Computed values

Calculations on Mg2IrTcO6 (P1) with r2SCAN yield a ΔEf of -1.91 eV/atom. With r2SCANh, we obtain for In4Sn2RuSi2O9 (I4/mmm) a ΔEf of -1.88 eV/atom. With r2SCAN, we obtain for HoYO2(O2) (Cm) a ΔEf of -3.26 eV/atom. Calculations on Al2CN (Pmc21) (spin polarization neglected) with r2SCAN yield a ΔEf of -0.49 eV/atom. Calculations on MgZn3Se4 (I-42m) with r2SCAN yield a ΔEf of -0.99 eV/atom. Calculations on Li3TlF6 (P31c) with r2SCAN+rVV10 yield a ΔEf of -2.71 eV/atom. With r2SCAN, we obtain for GdMnCu4 (F-43m) a ΔEf of -0.12 eV/atom. With r2SCAN, we obtain for CsPbSb (P3m1) a ΔEf of -0.45 eV/atom. With r2SCAN, we obtain for Hf2S (P-3m1) (no spin) a ΔEf of -1.15 eV/atom. With r2SCAN, we obtain for Na2MgZnP2 (Pna21) a ΔEf of -0.60 eV/atom. Calculations on CuAu-ordered CuAlSe2 with r2SCAN+rVV10 yield a ΔEf of -0.73 eV/atom. Calculations on Zn3Si2O7 (P21) with r2SCAN yield a ΔEf of -2.34 eV/atom. Calculations on LiPd2Ga (P4/mmm) with r2SCAN yield a ΔEf of -0.68 eV/atom. With PBEsol, we obtain for LiMgCuGa (F-43m) a ΔEf of -0.24 eV/atom. With HSEsol, we obtain for Ge11Si3Se20S8 (P222) a ΔEf of -0.37 eV/atom. Calculations on Mn2Sb2O7 (P3121) with r2SCAN+U yield a ΔEf of -1.81 eV/atom. With r2SCAN, we obtain for GdTiNbO6 (Pna21) a ΔEf of -3.38 eV/atom. Calculations on graftonite Fe3(PO4)2 (P21/c) with r2SCAN+U yield a ΔEf of -2.14 eV/atom. Calculations on Bi2ZrTiO7 (P1) with r2SCANh yield a ΔEf of -2.50 eV/atom. With r2SCAN, we obtain for Pd3CuZn5 (C2/m) a ΔEf of -0.42 eV/atom. With r2SCAN, we obtain for Ti4B2C2O (P63/mmc) a ΔEf of -1.47 eV/atom. With r2SCAN, we obtain for LuGaAl (P-6m2) (spin polarization neglected) a ΔEf of -0.58 eV/atom. With r2SCAN+rVV10, we obtain for ZnIn3AsSe4 (P1) a ΔEf of -0.65 eV/atom. With r2SCAN+rVV10, we obtain for Pt4Ge3Bi2Te3 (R3) a ΔEf of -0.38 eV/atom.